Calculated properties

| Formula | Symmetry | Method | Remark | Result |
|---|---|---|---|---|
| CoCuIn$_{2}$ | No. 123 | DFT-PBEsol | not the ground state | average DOS within approximately ±0.2 eV of the Fermi level 0.399 states/eV per atom; average Fermi velocity 5.931 10⁵ m/s; spin polarization near the Fermi level -15.85 %; highest spin moment of any atom 0.685 Bohr magnetons; ħω_p (directional average) 5.480 eV; bare in-plane plasma frequency ω$_{p}$,ab 5.537 eV |
| TiMo$_{3}$Se$_{3}$Te$_{5}$ | No. 156 | rev-vdW-DF2 | - | unit-cell parameter a 3.488 Å; c 27.06 Å; mass density 7.053 g/cc; average nearest-neighbor distance ⟨d$_{NN}$⟩ 2.646 Å; shortest Mo–X distance (X in the first shell) 2.566 Å; distance from molybdenum to the furthest atom in its first coordination sphere 2.737 Å |